Relaxed structures from a DFT study of Ta on Si's site at the C core of the 30° Shockley partial in SiC (F-43m)

They can include metastable forms and reference structures, such as a clean host or a free molecule. Learned potentials proposed many of the starting structures, and made any amorphous part.

The defect in the dipole's cell (C288Si287Ta, charge +1), relaxed in r2SCAN:
576
Lattice="16.4965 -15.1155 0.7512 15.6266 15.1155 -0.6638 0 0 12.3218" pbc="T T T"
C 9.608 7.235 -0.277
Si 20.341 5.344 -0.166
C 20.321 7.223 -0.17
Si 11.406 7.858 -0.191
Si 22.091 7.852 -0.224
C 11.424 9.75 -0.169
Si 18.62 2.83 -0.082
C 13.222 4.71 -0.147
C 18.572 4.713 -0.125
Si 15.007 5.338 -0.124
C 14.986 7.223 -0.133
Si 16.767 7.849 -0.127
C 16.77 9.735 -0.101
Si 13.22 10.372 -0.107
Si 18.544 10.357 -0.118
C 18.563 12.244 -0.063
Si 11.698 0.302 0.044
C 13.268 12.262 -0.035
Si 15.065 12.898 -0.015
Si 9.998 -2.306 0.249
Si 20.634 -2.186 0.176
C 10.01 -0.41 0.192
C 22.52 -5.329 0.314
C 24.322 -2.758 0.332
Si 8.251 -4.833 0.379
Si 24.315 -4.677 0.385
C 8.272 -3.008 0.385
C 6.461 -5.397 0.459
Si 4.695 -2.241 0.561
Si 26.15 -2.172 0.653
C 4.717 -0.339 0.686
C 31.682 -0.322 0.848
Si 3.03 0.321 0.757
Si 29.927 0.317 0.899
C 3.231 2.211 0.917
C 26.304 -0.285 0.956
Si 5.046 2.825 0.98
Si 26.524 2.893 1.138
C 5.096 4.716 1.056
C 26.546 4.764 1.171
Si 6.896 5.333 1.188
Si 8.707 7.879 1.237
C 7.341 -0.518 1.329
C 8.778 2.132 1.294
C 24.752 2.347 1.257
C 10.522 4.699 1.321
Si 22.995 5.384 1.289
C 22.983 7.252 1.299
Si 10.565 2.811 1.377
Si 21.273 2.844 1.401
C 15.903 4.71 1.424
C 21.236 4.727 1.366
Si 12.315 5.335 1.377
Si 17.679 5.338 1.416
C 12.303 7.224 1.362
C 17.657 7.221 1.408
Si 19.431 7.846 1.382
Si 14.093 7.851 1.404
C 14.105 9.741 1.433
C 19.427 9.727 1.404
C 23.089 -0.309 1.49
Si 19.603 0.32 1.548
C 14.18 2.194 1.466
C 19.516 2.205 1.463
Si 15.955 2.826 1.469
Si 15.89 10.368 1.45
C 15.93 12.258 1.513
Si 17.713 12.893 1.504
C 12.536 -0.329 1.62
C 17.847 -0.318 1.58
Si 8.982 0.258 1.617
Si 14.292 0.309 1.58
Si 24.728 0.528 1.592
C 14.401 -12.903 1.694
Si 16.183 -12.272 1.674
C 16.231 -10.382 1.732
Si 18.016 -9.753 1.742
Si 16.222 -4.721 1.737
C 16.175 -2.835 1.685
Si 12.618 -2.219 1.708
Si 17.945 -2.203 1.681
Si 12.691 -9.74 1.781
C 12.692 -7.859 1.799
C 18.032 -7.863 1.763
Si 14.466 -7.234 1.766
Si 19.818 -7.235 1.798
C 14.448 -5.349 1.752
C 19.811 -5.345 1.778
Si 10.894 -4.754 1.824
Si 21.597 -4.708 1.826
C 10.865 -2.871 1.794
C 21.557 -2.821 1.761
Si 23.335 -2.157 1.783
C 23.413 -7.879 1.915
Si 9.137 -7.257 1.902
C 9.127 -5.388 1.918
Si 7.347 -2.327 1.874
C 25.22 -5.328 1.961
Si 5.571 -4.774 2.016
C 5.582 -2.901 2.048
Si 27.026 -4.724 2.111
C 27.066 -2.833 2.188
Si 5.768 0.27 2.151
Si 28.883 -2.216 2.264
C 2.18 -0.327 2.288
Si 0.434 0.315 2.333
C 29.03 -0.322 2.418
Si 27.297 0.323 2.505
C 5.981 2.152 2.507
C 27.379 2.224 2.647
Si 25.662 5.381 2.735
Si 7.805 2.747 2.77
Si 23.892 2.946 2.826
C 7.81 4.663 2.755
C 23.877 4.799 2.817
Si 9.605 5.323 2.835
C 9.607 7.228 2.803
C 22.164 2.224 2.941
C 13.219 4.706 2.934
Si 20.344 5.347 2.914
C 14.987 7.223 2.947
C 20.324 7.228 2.91
Si 11.403 7.856 2.889
Si 22.094 7.862 2.856
C 11.42 9.751 2.912
Si 22.225 0.332 3.04
C 11.481 2.182 2.957
C 16.857 2.197 3.021
Si 13.268 2.821 2.985
Si 18.621 2.831 2.998
C 18.574 4.715 2.955
Si 15.004 5.336 2.957
Si 16.769 7.85 2.953
C 16.776 9.739 2.979
Si 13.216 10.372 2.975
Si 18.555 10.364 2.962
C 13.259 12.263 3.049
C 18.596 12.256 3.014
C 15.197 -0.322 3.124
C 20.487 -0.309 3.116
Si 11.592 0.302 3.132
Si 16.951 0.312 3.106
Si 15.054 12.897 3.068
C 17.056 -12.904 3.204
Si 18.849 -12.272 3.216
C 13.516 -2.843 3.245
C 18.855 -2.831 3.246
Si 15.278 -2.208 3.214
C 9.796 -0.348 3.224
Si 13.529 -12.267 3.254
C 13.568 -10.378 3.305
C 18.903 -10.382 3.283
Si 15.346 -9.75 3.282
Si 20.697 -9.758 3.337
C 15.355 -7.862 3.302
Si 17.136 -7.234 3.3
C 11.791 -5.365 3.347
C 17.121 -5.347 3.285
Si 13.557 -4.728 3.295
Si 18.903 -4.718 3.301
Si 9.948 -2.231 3.322
Si 20.63 -2.192 3.261
C 10.034 -7.869 3.415
C 20.72 -7.863 3.352
Si 11.805 -7.243 3.353
Si 22.513 -7.232 3.427
C 22.521 -5.326 3.394
C 24.331 -2.748 3.408
C 6.455 -5.377 3.54
Si 8.219 -4.748 3.463
Si 24.318 -4.674 3.464
C 8.184 -2.828 3.469
Si 4.758 -2.247 3.636
Si 26.179 -2.184 3.73
C 4.929 -0.352 3.735
Si 3.132 0.304 3.818
C 31.652 -0.323 3.936
C 26.42 -0.318 4.048
Si 29.904 0.317 3.991
Si 24.775 0.527 3.957
C 3.256 2.199 3.99
Si 5.064 2.815 4.049
C 5.101 4.711 4.128
Si 26.538 2.9 4.224
C 24.782 2.341 4.343
C 26.552 4.769 4.254
Si 6.902 5.324 4.257
Si 8.707 7.877 4.315
C 8.747 2.127 4.4
C 10.516 4.693 4.404
C 21.235 4.729 4.446
Si 22.993 5.388 4.375
C 12.302 7.222 4.442
C 22.983 7.256 4.379
C 14.184 2.194 4.544
C 19.513 2.206 4.544
Si 10.552 2.799 4.462
Si 15.956 2.826 4.548
Si 21.269 2.846 4.484
C 15.905 4.71 4.504
Si 12.312 5.332 4.458
Si 17.68 5.339 4.495
C 17.658 7.222 4.488
Si 19.432 7.847 4.462
Si 14.092 7.85 4.484
C 14.106 9.74 4.511
C 19.428 9.727 4.487
Si 15.892 10.368 4.528
C 23.197 -0.272 4.595
Si 14.292 0.309 4.639
Si 19.593 0.321 4.638
C 15.934 12.258 4.587
Si 17.718 12.894 4.575
C 12.539 -0.33 4.659
C 17.841 -0.318 4.664
C 14.394 -12.903 4.776
Si 16.177 -12.27 4.755
C 16.228 -10.38 4.813
Si 18.013 -9.749 4.823
C 18.031 -7.86 4.844
Si 14.468 -7.234 4.848
C 14.449 -5.349 4.835
Si 16.223 -4.721 4.819
C 10.861 -2.863 4.838
C 16.175 -2.835 4.768
C 21.574 -2.806 4.84
Si 12.616 -2.216 4.771
Si 17.944 -2.203 4.763
Si 8.925 0.264 4.816
Si 12.695 -9.738 4.863
C 12.695 -7.859 4.882
Si 19.819 -7.231 4.878
C 19.815 -5.339 4.858
Si 10.893 -4.746 4.886
Si 21.603 -4.7 4.905
Si 23.364 -2.138 4.871
C 23.415 -7.883 4.99
Si 9.137 -7.255 4.963
C 9.128 -5.386 4.963
C 25.218 -5.329 5.041
Si 5.572 -4.772 5.107
Si 7.335 -2.3 5.112
Si 27.024 -4.725 5.196
C 5.577 -2.902 5.159
C 27.061 -2.834 5.282
C 2.197 -0.324 5.332
Si 28.876 -2.21 5.353
Si 0.445 0.315 5.389
Si 5.714 0.293 5.376
C 29.005 -0.316 5.522
Si 27.25 0.336 5.606
C 5.953 2.181 5.602
C 7.338 -0.487 5.678
C 27.378 2.229 5.734
C 7.805 4.679 5.836
Si 25.657 5.385 5.815
Si 7.791 2.77 5.851
Si 23.897 2.905 5.895
C 23.881 4.778 5.892
Si 9.604 5.329 5.913
C 9.607 7.233 5.883
Si 22.092 7.857 5.936
C 11.502 2.187 6.034
C 22.161 2.226 6.016
C 13.224 4.712 6.014
C 18.574 4.714 6.036
Si 15.007 5.339 6.036
Si 20.342 5.346 5.995
C 14.988 7.224 6.028
C 20.323 7.226 5.991
Si 11.405 7.857 5.969
Si 16.768 7.85 6.033
C 11.424 9.749 5.991
Si 18.548 10.361 6.042
Si 22.259 0.344 6.103
C 16.856 2.197 6.102
Si 13.277 2.828 6.062
Si 18.621 2.831 6.079
C 16.772 9.737 6.06
Si 13.22 10.371 6.054
C 18.569 12.247 6.096
C 13.268 12.262 6.126
Si 15.066 12.898 6.147
C 15.183 -0.32 6.203
C 20.504 -0.303 6.18
Si 11.676 0.303 6.188
Si 16.943 0.312 6.187
C 17.061 -12.904 6.278
Si 13.527 -12.268 6.339
Si 18.855 -12.273 6.289
C 13.507 -2.839 6.323
C 18.859 -2.829 6.325
Si 15.272 -2.206 6.293
Si 20.634 -2.186 6.337
C 9.981 -0.362 6.252
C 13.568 -10.378 6.387
C 18.905 -10.383 6.358
Si 15.346 -9.75 6.364
Si 20.699 -9.761 6.411
C 15.357 -7.862 6.383
C 20.72 -7.865 6.43
Si 11.801 -7.238 6.432
Si 17.137 -7.234 6.382
C 11.782 -5.357 6.423
C 17.123 -5.346 6.366
Si 13.552 -4.725 6.374
Si 18.904 -4.716 6.381
Si 9.992 -2.257 6.388
C 10.025 -7.854 6.495
Si 22.513 -7.232 6.502
C 22.519 -5.328 6.473
Si 8.253 -4.818 6.533
Si 24.314 -4.677 6.544
C 8.276 -2.994 6.531
C 24.322 -2.758 6.492
C 6.465 -5.392 6.619
Si 4.703 -2.235 6.716
Si 26.15 -2.172 6.813
C 4.735 -0.335 6.831
Si 3.045 0.32 6.911
C 31.683 -0.322 7.01
C 26.304 -0.285 7.117
Si 29.927 0.317 7.061
C 3.235 2.212 7.076
Si 5.051 2.829 7.129
C 5.096 4.721 7.213
Si 26.524 2.893 7.299
C 26.546 4.765 7.332
Si 6.896 5.342 7.331
C 7.37 -0.498 7.426
C 24.752 2.348 7.419
Si 22.996 5.386 7.449
Si 8.707 7.882 7.394
C 8.785 2.157 7.458
Si 10.569 2.82 7.529
C 10.526 4.707 7.481
C 21.236 4.729 7.526
Si 12.317 5.34 7.536
C 12.305 7.228 7.523
C 22.984 7.255 7.459
Si 19.434 7.849 7.542
C 14.185 2.196 7.626
C 19.517 2.205 7.624
Si 15.958 2.828 7.63
Si 21.273 2.845 7.562
C 15.905 4.712 7.585
Si 17.68 5.34 7.576
C 17.659 7.224 7.569
Si 14.095 7.854 7.565
C 14.107 9.743 7.593
C 19.432 9.731 7.564
Si 15.892 10.369 7.61
C 17.847 -0.317 7.741
C 23.089 -0.309 7.651
Si 9.004 0.281 7.682
Si 14.296 0.311 7.732
Si 19.603 0.321 7.71
C 15.934 12.26 7.674
Si 17.718 12.894 7.663
Si 16.183 -12.272 7.835
C 16.175 -2.834 7.846
Si 17.946 -2.202 7.842
C 12.544 -0.327 7.76
Si 24.728 0.529 7.753
C 14.402 -12.903 7.856
C 16.231 -10.382 7.893
Si 18.016 -9.753 7.903
Si 12.691 -9.74 7.942
C 18.032 -7.863 7.925
Si 14.467 -7.234 7.927
C 14.448 -5.348 7.913
C 19.811 -5.345 7.939
Si 16.223 -4.72 7.898
C 10.868 -2.867 7.933
C 21.557 -2.82 7.922
Si 12.621 -2.216 7.861
Si 23.335 -2.157 7.944
C 12.693 -7.859 7.96
Si 19.818 -7.235 7.958
Si 10.895 -4.748 7.975
Si 21.598 -4.708 7.986
Si 7.356 -2.301 8.005
C 23.412 -7.872 8.069
Si 9.136 -7.251 8.062
C 9.126 -5.377 8.077
C 25.22 -5.326 8.121
Si 5.575 -4.765 8.173
C 5.592 -2.89 8.206
Si 27.027 -4.723 8.271
C 27.067 -2.832 8.349
Si 5.796 0.281 8.281
Si 28.884 -2.215 8.425
C 2.191 -0.326 8.445
Si 0.441 0.316 8.492
C 29.03 -0.322 8.579
Si 27.297 0.324 8.666
C 5.988 2.165 8.664
C 27.379 2.224 8.808
Si 7.797 2.803 8.888
C 7.806 4.699 8.901
Si 25.662 5.383 8.895
Si 23.892 2.947 8.987
C 23.877 4.8 8.978
Si 9.607 5.338 8.988
C 9.609 7.238 8.963
Si 11.406 7.862 9.049
Si 22.095 7.863 9.015
C 11.487 2.188 9.115
C 22.164 2.225 9.102
Si 13.277 2.826 9.143
C 13.222 4.71 9.095
C 18.575 4.716 9.116
Si 15.007 5.339 9.117
Si 20.344 5.348 9.074
C 14.989 7.225 9.108
C 20.324 7.23 9.071
Si 16.77 7.852 9.113
C 16.778 9.741 9.139
C 11.422 9.754 9.072
Si 13.217 10.374 9.136
Si 18.557 10.365 9.122
Si 22.225 0.333 9.201
C 16.858 2.198 9.182
Si 18.622 2.832 9.159
C 13.26 12.264 9.209
C 18.6 12.259 9.174
Si 15.057 12.898 9.228
C 9.85 -0.376 9.275
C 15.195 -0.321 9.284
C 20.487 -0.309 9.278
Si 11.627 0.308 9.264
Si 16.95 0.312 9.267
C 17.059 -12.904 9.364
Si 13.529 -12.267 9.415
Si 18.852 -12.272 9.374
C 18.905 -10.382 9.444
Si 15.346 -9.75 9.443
C 17.121 -5.346 9.447
C 13.514 -2.841 9.404
C 18.855 -2.831 9.407
Si 15.277 -2.207 9.374
Si 20.63 -2.192 9.423
C 13.568 -10.377 9.466
Si 20.698 -9.757 9.495
C 15.356 -7.861 9.463
C 20.721 -7.862 9.512
Si 11.805 -7.241 9.512
Si 17.136 -7.234 9.461
C 11.789 -5.362 9.503
Si 13.557 -4.727 9.454
Si 18.903 -4.718 9.462
Si 9.961 -2.249 9.459
C 10.033 -7.867 9.574
Si 22.514 -7.23 9.585
C 22.521 -5.325 9.555
Si 8.217 -4.743 9.622
Si 24.318 -4.673 9.624
C 8.181 -2.801 9.626
C 24.332 -2.747 9.569
C 6.456 -5.374 9.7
Si 4.764 -2.247 9.79
Si 26.18 -2.184 9.891
C 4.955 -0.35 9.89
Si 3.141 0.305 9.974
C 31.655 -0.322 10.095
Si 24.774 0.527 10.118
C 3.26 2.199 10.15
C 26.42 -0.317 10.209
Si 29.906 0.318 10.151
Si 5.065 2.819 10.205
C 5.103 4.713 10.288
Si 26.538 2.9 10.384
C 26.551 4.77 10.414
Si 6.899 5.336 10.413
C 8.732 2.257 10.522
C 24.782 2.341 10.504
Si 22.993 5.388 10.536
C 22.982 7.256 10.539
Si 8.708 7.881 10.476
Si 10.579 2.834 10.613
Si 21.269 2.846 10.645
C 10.524 4.714 10.564
C 21.234 4.729 10.607
Si 12.32 5.342 10.617
C 12.305 7.229 10.602
C 17.656 7.221 10.649
Si 19.43 7.844 10.623
Si 14.095 7.854 10.645
C 19.424 9.723 10.648
C 14.184 2.194 10.705
C 19.513 2.205 10.705
Si 15.958 2.826 10.709
C 15.904 4.71 10.665
Si 17.68 5.338 10.656
C 14.107 9.742 10.672
Si 15.893 10.369 10.689
C 15.935 12.259 10.748
Si 17.719 12.895 10.735
C 12.534 -0.329 10.822
C 17.839 -0.318 10.826
C 23.197 -0.272 10.756
Si 14.294 0.309 10.801
Si 19.592 0.32 10.799
C 14.395 -12.902 10.937
Si 16.178 -12.27 10.915
C 16.173 -2.834 10.929
Si 12.617 -2.219 10.933
Si 17.943 -2.203 10.925
C 16.229 -10.38 10.974
Si 12.695 -9.737 11.024
Si 18.014 -9.75 10.984
C 12.694 -7.857 11.043
C 18.032 -7.86 11.005
Si 14.467 -7.233 11.009
Si 19.82 -7.232 11.039
C 14.448 -5.348 10.996
C 19.815 -5.34 11.02
Si 10.893 -4.751 11.045
Si 16.222 -4.72 10.98
C 10.859 -2.864 10.997
C 21.574 -2.807 11.002
Si 23.364 -2.139 11.032
Ta 8.889 0.266 10.975
Si 9.136 -7.256 11.122
C 9.126 -5.384 11.123
Si 21.604 -4.701 11.067
C 23.415 -7.877 11.152
C 25.219 -5.326 11.203
Si 5.566 -4.783 11.267
C 5.563 -2.915 11.319
Si 7.317 -2.338 11.295
Si 27.025 -4.724 11.357
C 27.061 -2.833 11.442
Si 28.877 -2.209 11.513
C 2.201 -0.323 11.489
Si 0.446 0.315 11.548
Si 5.683 0.293 11.554
C 29.006 -0.315 11.682
Si 27.25 0.336 11.766
C 5.946 2.181 11.766
C 27.378 2.229 11.894
C 7.266 -0.549 11.977
Si 7.768 2.8 12.025
C 7.802 4.694 12.003
Si 25.657 5.384 11.975
Si 23.897 2.905 12.056
C 23.881 4.777 12.053
Si 9.606 5.335 12.079
C 11.494 2.182 12.195
C 22.161 2.226 12.177
Si 13.28 2.828 12.223
C 20.504 -0.303 12.341
Si 16.941 0.311 12.349
Si 22.259 0.344 12.264
C 16.854 2.196 12.264
C 17.062 -12.904 12.438
Si 18.855 -12.273 12.45
C 15.178 -0.321 12.368
Si 13.527 -12.267 12.499
C 13.568 -10.378 12.548
C 18.906 -10.383 12.518
Si 15.346 -9.75 12.524
C 15.357 -7.862 12.544
Si 17.137 -7.234 12.542
C 17.123 -5.346 12.527
Si 13.551 -4.725 12.536
Si 18.904 -4.717 12.542
C 13.503 -2.838 12.486
C 18.858 -2.83 12.485
Si 15.27 -2.207 12.456
Si 20.7 -9.762 12.574
C 20.722 -7.866 12.592
Si 11.8 -7.238 12.593
C 11.779 -5.356 12.586
C 10.024 -7.855 12.655
Si 22.514 -7.234 12.667
